YNi4Al [Cmmm], neutral Al-on-Y antisite, 36-atom cell by r2SCAN => N(E) within ~0.4 eV of E_F 0.658 states/eV per atom
Mo2Nb2C3 [#12], point defect Ti_{Nb}, sublattice concentration 1/8 by MS-B86bl => N(E) within ~0.4 eV of E_F 0.399 states/eV per atom
Sc4Y2Ge3O2 [#139] by r2SCAN => N(E) within ~0.4 eV of E_F 0.488 states/eV per atom
Zn5Au2Ca [#71], point defect Au_{Zn}^{0} (10-fold site), 24-site supercell by r2SCAN => N(E) within ~0.4 eV of E_F 0.366 states/eV per atom
Ga2Ni2Ca [#69] by HSE06 => N(E) within ~0.4 eV of E_F 0.392 states/eV per atom
AlZr3C2 MAX phase, point defect Ge_{C}, x_Ge = 25% by HSE06 => N(E) within ~0.4 eV of E_F 0.318 states/eV per atom
Sc4NiCu3 [P4/mmm], neutral Ni vacancy, 32-atom cell by HSE06 => N(E) within ~0.4 eV of E_F 0.560 states/eV per atom
Zn2Ti3N [#213] by vdW-DF3-opt2 => N(E) within ~0.4 eV of E_F 0.921 states/eV per atom
AlZn4Pd3La2 [#115] by vdW-DF3-opt2 => N(E) within ~0.4 eV of E_F 0.565 states/eV per atom
AuPt3 [#166], point defect B_{i}^{0}, 36-site supercell by r2SCAN+SOC => N(E) within ~0.4 eV of E_F 0.931 states/eV per atom
Ga6Ni6Hf [#12] by optPBE-vdW => N(E) within ~0.4 eV of E_F 0.601 states/eV per atom
Al2Ir3Mn [#123] by r2SCAN => N(E) within ~0.4 eV of E_F 0.300 states/eV per atom, largest on-site spin moment 3.920 Bohr magnetons
V3Te [#223], point defect Se_{Te}, sublattice concentration 1/8 by r2SCAN+SOC => N(E) within ~0.4 eV of E_F 0.607 states/eV per atom
In2PdHf [#123], point defect Hf_{i}^{0}, 32-site supercell by MS-PBEl => N(E) within ~0.4 eV of E_F 0.461 states/eV per atom
CaZnGe [P63/mmc], neutral Ge vacancy, 24-atom cell by r2SCAN+SOC => N(E) within ~0.4 eV of E_F 0.324 states/eV per atom
Mn4YBaP4 [#123], point defect V_{P}^{0} (4-fold site), 40-site supercell by HSE06 => N(E) within ~0.4 eV of E_F 0.361 states/eV per atom, spin polarisation of the electronic states near the Fermi level -24.01 %, total magnetic moment per cell 57.84 Bohr magnetons, largest on-site spin moment 3.815 Bohr magnetons
Mo3NbSe6Te2 [#1] by rev-vdW-DF2 => N(E) within ~0.4 eV of E_F 0.332 states/eV per atom
TaTi4C4 [#87], point defect C_{i}^{0}, 36-site supercell by PBEsol => N(E) within ~0.4 eV of E_F 0.303 states/eV per atom
YLaP2 [#166], point defect V_{Y}^{0}, 28-site supercell by HISS => N(E) within ~0.4 eV of E_F 0.344 states/eV per atom
CuRbTe3 [#15], point defect Zn_{Cu}, sublattice concentration 1/6 by r2SCAN (remark: doubtful) => N(E) within ~0.4 eV of E_F 0.345 states/eV per atom
RhNb [#51], point defect Fe_{Rh} (site 1 of 2), sublattice concentration 1/12 by v2-sregTM => N(E) within ~0.4 eV of E_F 0.935 states/eV per atom
MoNb2Zr3N6 [#187], point defect W_{Nb}, sublattice concentration 1/8 by PBEsol => N(E) within ~0.4 eV of E_F 0.430 states/eV per atom
indium bismuthide [#129], point defect Pt_{In}, sublattice concentration 1/16 by BEEF-vdW => N(E) within ~0.4 eV of E_F 0.422 states/eV per atom
W2MnB2 [P4/mbm], neutral B interstitial, 30-atom cell by r2SCAN (remark: not the ground state) => N(E) within ~0.4 eV of E_F 0.382 states/eV per atom, spin polarisation of the electronic states near the Fermi level -8.53 %, total magnetic moment per cell 13.48 Bohr magnetons, largest on-site spin moment 2.486 Bohr magnetons